We ran r2SCAN+rVV10 shifted to the HSE06 gap on the lead tin bromide PbSn2Br6 [R-3m, no. 166] and found that its optical absorption edge at 1 μm⁻¹ (direct transitions only) is 3.09 eV, its calculated absorption onset relative to the band gap is 0.38 eV, its optical absorption edge at 10 μm⁻¹ (direct transitions only) is 3.56 eV, its direct contribution to the absorption coefficient at 589 nm is 0.00 per μm and its η_max of an ideal 0.5 μm thick solar cell (direct transitions only) is 3.8 %.

We ran r2SCAN on the Zr-Au-Al compound ZrAu3Al2 [P63/mmc, no. 194] and found that its CIE L* is 78, its redness (a*) is 0.00, its b* is 5 and its metric chroma C*ab is 5.

When AgCO2N3 [Pbcm] is calculated with r2SCAN with spin–orbit coupling, the spin-splitting energy ΔE (VB) is 0.00 meV, the valence-band linear Rashba/Dresselhaus spin-splitting coefficient is 0.00 eV Å, the conduction-electron spin splitting is 0.00 meV and the spin-splitting coefficient α for conduction electrons is 0.00 eV Å.

When ScRhAu2 [I4/mmm] is calculated with r2SCAN (remark: metallic, and in good metals electrons carry most of the heat), the Wiedemann–Franz electronic thermal conductivity at 300 K is 46 W/(m K), the Pugh's ratio B/G is 2.50, the speed of longitudinal sound waves is 4.31 km s⁻¹, the transverse speed of sound is 2.20 km s⁻¹, the average sound velocity is 2.47 km s⁻¹, the Debye characteristic temperature is 288 K and the amorphous limit of the lattice thermal conductivity is 0.74 W/(m K).

When rock-salt holmium monobismuthide is calculated with r2SCAN+rVV10, the bare intraband plasma frequency ħω_p is 2.38 eV, the ħω of the lowest plasmon is 13.10 eV, the solar absorptivity of the opaque material is 58 %, the VLT (10 nm film) is 32 % and the average imaginary part of the interband relative permittivity (800–2500 nm) is 9.6.

When PdP2S6 [C2, no. 5] is calculated with r2SCAN+rVV10 shifted to the HSE06 gap, the refractive index along the b axis at 589 nm is 3.43, the n at 589 nm along the indicatrix axis 29° from the crystallographic c axis is 3.51 and the refractive index at 589 nm in a direction 46° from the a axis is 3.83.

We ran HSE06 on the magnesium beryllium bromide Mg2BeBr6 [C2/c, no. 15] and found that its calculated smallest valence-to-conduction band separation at the same k-point is 5.59 eV and its calculated band gap in the presence of spin-orbit coupling is 5.46 eV.

When SrOsO3 [Pnma] is calculated with r2SCAN, the net spin moment is 0.40 μB/atom.

When Ba4Ga2Te2S5 [P4/mbm, no. 127] is calculated with r2SCAN+rVV10, the Pugh's ratio B/G is 1.65, the speed of longitudinal sound waves is 3.92 km s⁻¹, the transverse speed of sound is 2.27 km s⁻¹, the average sound velocity is 2.52 km s⁻¹, the Debye characteristic temperature is 246 K and the amorphous limit of the lattice thermal conductivity is 0.51 W/(m K).

We ran r2SCAN shifted to the HSE06 gap on K2(H2O2)(C2O4) [C2/c, no. 15] and found that its n at 589 nm along the indicatrix axis 35° from the crystallographic c axis is 1.52, its refractive index along the b axis at 589 nm is 1.56 and its refractive index at 589 nm in a direction 18° from the a axis is 1.59.

When the Zr-Ga-Al compound ZrGa2Al [P4/mmm, no. 123] is calculated with r2SCAN, the ħω_p is 7.16 eV, the vF,rms is 9.19 ×10⁵ m/s, the product of resistivity and mean free path is 9.50 ×10⁻¹⁶ Ω m², the smallest principal plasma frequency is 6.79 eV, the Drude plasma energy (maximum over directions) is 7.34 eV and the figure of merit ρλ along the optimal transport axis is 9.10 ×10⁻¹⁶ Ω m².

We ran r2SCAN on the Pd-Cu-Ag compound Pd5CuAg4 [P4/mmm, no. 123] and found that its bare intraband plasma frequency ħω_p is 6.62 eV, its minimum unscreened ħω_p over polarizations is 5.91 eV, its plasmonic quality factor −ε1/ε2 at 633 nm is 0.48, its solar absorptivity of the opaque material is 34 %, its VLT (10 nm film) is 32 % and its spectral width of the indefinite-permittivity range is 0.00 eV.

We ran HSE06 on the strontium silver cobalt fluoride SrAgCoF6 [P42nm, no. 102] and found that its calculated smallest valence-to-conduction band separation at the same k-point is 2.42 eV.

When Ba2NF [P-3m1, no. 164] is calculated with r2SCAN, the 5p orbital population per Ba atom (occupied states) is 5.9, the barycentre of the filled part of the Ba 5p band referenced to the valence band edge Ev is -12.31 eV, the 2p orbital population per N atom (occupied states) is 4.7, the barycentre of the filled part of the N 2p band referenced to the valence band edge Ev is -0.30 eV, the 2p orbital population per F atom (occupied states) is 5.7 and the barycentre of the filled part of the F 2p band referenced to the valence band edge Ev is -5.32 eV.

We ran r2SCAN+U on BaVAs2O8 [P21/c, no. 14] and found that its nearest-neighbour bond length d(V–O) is 1.60 angstrom, its nearest-neighbour bond length d(As–O) is 1.64 angstrom and its nearest-neighbour bond length d(Ba–O) is 2.66 angstrom.

When La2Rh3GeSi4 [P-4m2, no. 115] is calculated with r2SCAN, the 4s orbital population per Ge atom (occupied states) is 1.3, the EF-referenced center of mass of the occupied Ge 4s partial DOS is -9.00 eV, the 4p orbital population per Ge atom (occupied states) is 2.7, the EF-referenced center of mass of the occupied Ge 4p partial DOS is -4.45 eV, the 3p orbital population per Si atom (occupied states) is 2.7 and the EF-referenced center of mass of the occupied Si 3p partial DOS is -3.51 eV.

When BaSb2O6 [Fddd] is calculated with r2SCAN, the me* along c is 0.41 mₑ, the conduction-band effective mass along a is 0.45 mₑ and the electron effective mass along [010] is 0.46 mₑ.

We ran r2SCAN+rVV10 on CsLuCuSe3 [P21/m] and found that its Vzz(Cs) is -7.53 ×10²¹ V/m², its EFG asymmetry (Cs) is 0.74, its Cs NQCC (absolute value) is 0.624 MHz, its highest nuclear quadrupole resonance frequency of cesium is 0.126 MHz, its Vzz(Lu) is 4.42 ×10²¹ V/m² and its EFG asymmetry (Lu) is 0.08.

When the Sc-Zn compound Sc6Zn5 [Immm, no. 71] is calculated with r2SCAN, the mean Bader basin volume V_Bader of Sc is 13.5 Å3 and the mean Bader basin volume V_Bader of Zn is 27.0 Å3.

We ran r2SCAN on the Pd-Cu-Ag compound PdCuAg [Cmcm, no. 63] and found that its rigidity modulus is 43.3 GPa, its modulus of elasticity in tension is 118 GPa, its Poisson's ratio is 0.36, its volumetric mass density is 10.5 g/cc, its bulk modulus of elasticity is 142 GPa and its A^U is 0.93.

We ran r2SCAN on Sr2PtAu3 [Pmm2] and found that its mean atomic volume is 25.1 A^3/atom.

When the barium copper arsenide Ba2CuAs3 [Fmmm, no. 69] is calculated with r2SCAN+rVV10, the ħω_p is 2.32 eV, the vF,rms is 4.36 ×10⁵ m/s, the product of resistivity and mean free path is 42.7 ×10⁻¹⁶ Ω m², the smallest principal plasma frequency is 1.30 eV, the Drude plasma energy (maximum over directions) is 2.79 eV and the figure of merit ρλ along the optimal transport axis is 30.5 ×10⁻¹⁶ Ω m².

When the lanthanum iron germanide La2FeGe3 [Fmmm, no. 69] is calculated with r2SCAN, the nearest-neighbour bond length d(Fe–Ge) is 2.35 angstrom and the nearest-neighbour bond length d(La–Ge) is 3.26 angstrom.

We ran r2SCAN on the Sc-Ta-Ru compound ScTaRu2 [Pmma, no. 51] and found that its average imaginary part of the interband relative permittivity (800–2500 nm) is 27.